DFT results

Calculations on Al2Cd2Se3Te2 in P-3m1 with DD-r2SCANH yield a computed minimum direct energy gap of 2.094 eV.
Calculations on Al7As7InP in Cm (ε_biax = +3% in the (100) plane, all other strains zero) with DFT-HSE06 yield a computed minimum direct energy gap of 2.030 eV.